According to r2SCAN meta-GGA, an O atom (bonded to 1 Ga and 3 Zn; 2.51 Å from the defect) at interstitial H (charge -1; as H on metal; nearest metals Ga at 1.8 Å, Zn at 1.8 Å, Zn at 2.0 Å, Ga at 2.7 Å and In at 3.5 Å) in a-InGaZnO4 (cooling rate 270 K/ps) (remark: not checked against measurements; a learned potential made the glass; usually not the lowest form at this charge; without the cell's charged background, about 0.2 eV higher per unit of positive charge; with the core hole its sign may differ) has a ΔEB(O 1s, initial state) with respect to the pristine-film O average of -0.22 eV and an initial-state contribution to the O 1s binding energy shift, referenced to the same atom with no defect present of -0.16 eV.
At the r2SCAN+rVV10 level, the reaction [C4H9S]* + MoCl5 → Cl* + [C4H9S]MoCl4 at a full inhibitor layer of butanethiol (bound by BuSH + OH* → C4H9S* + H2O; 5.7 per nm²), less one molecule per cell, on wurtzite CoO(0001) with 5.7 bridging OH per nm² (a model of native cobalt oxide) (1.40 nm² surface unit cell) (remark: not checked against measurements; in the adsorbed product the ligand only bridges to the surface; other bonds change too) shows an energy change of reaction from isolated reactants to adsorbed products of -1.37 eV.
According to ωB97M-V//ωB97X-D3(BJ), the gas-phase dissociative ionization e⁻ + Ru(CO)2(CNMe) → Ru(CO)2⁺ + CNMe + 2 e⁻ (CNMe: methyl isocyanide) (remark: not checked against measurements; unsure, as CCSD(T) disagrees) has a 0 K thermochemical threshold energy of 8.97 eV.
According to DFT (PBEsol), the band of the rock of GeH3 bonded to Ge (2 modes per cell) at the reacting site before the step GeH3* → GeH* + H2(g) (at two bonded surface atoms (Ge-GeH3 and Ge-H)) on otherwise H-saturated Si(110) surface (1.3 nm² supercell) (remark: not checked against measurements) has an IR intensity per cell from the dynamic dipole normal to the surface of 1.5 km/mol.